We ran PET-OMat-S (machine-learned potential) on Rh-site Ru (Ru_Rh) in tetragonal MgRh₂Pt in P4/mmm (1 out of 16) and found that its substitution energy E_sub is 0.73 eV. We ran sX-LDA on Sn-site Hf (Hf_Sn) in tetragonal Cu₂ZnSnS₄ in I-42m (1 out of 4) and found that its calculated maximum bandgap in the neighbourhood of the Fermi energy is 1.597 eV and its calculated E_gap (HOMO-LUMO) is 1.597 eV. When a neutral N interstitial (Nᵢ) in monoclinic Ti₈Al₄C₃N in P2/m (32-atom cell, chemical potentials of the pure elements) is calculated with LDA (remark: doubtful: it includes the strain energy of another functional's geometry), the formation energy E_f is -2.04 eV. When B-site Pd (Pd_B) in cubic BAs (1 out of 27) is calculated with r2SCAN+rVV10 (remark: doubtful), the net magnetic moment of the simulation cell (spin only) is 0.184 μB and the maximum local spin moment is 0.032 μB. When the (101) surface of tetragonal Cr₂CoB₂ in P4/mbm (7.8 Å thick layer) is calculated with PBEsol (remark: doubtful), the total magnetic moment per atom is 0.04 μB per atom. We ran SCAN on the (010) surface of orthorhombic BeZnS₂ in Pmn2₁ (14.5 Å thick layer) and found that its calculated bandgap energy is 3.33 eV. When tetragonal Lu₂Pt₁₀AsP in I4/mmm is calculated with AM05, the D(E) averaged from about 0.4 eV below to about 0.4 eV above EF is 0.252 states/eV per atom. We ran SOGGA on the (010) surface of orthorhombic Ag₂AlF₅ in Immm (14.0 Å thick layer) (remark: doubtful: it includes the strain energy of another functional's geometry) and found that its surface energy is 0.50 J m⁻².